First-principles data

Crystal; Symmetry; System; Method; Shortest K–neighbor distance in the first coordination shell [angstrom]
K4P3Br3; Cm; -; PBE; 3.130
orthorhombic perovskite potassium niobate; -; +2.25% [100]/[010] shear strain; PBEsol; 2.738